First-principles data

## LaYLu2O6 (R32)
vdW-DF-C09 results
calculated minimum direct energy gap: 3.385 eV

## Ga4P2AsSb (Cm)
LDA results
remark: doubtful: the gap is so narrow that the bands may be crossed or inverted
calculated minimum direct energy gap: 0.039 eV